* CdInGaO4 [Imma]: DFT (LDA) (remark: doubtful: it includes the strain energy of another functional's geometry) ΔE_mix vs. Fd-3m CdIn2O4 and Fd-3m CdGa2O4 16.97 meV atom⁻¹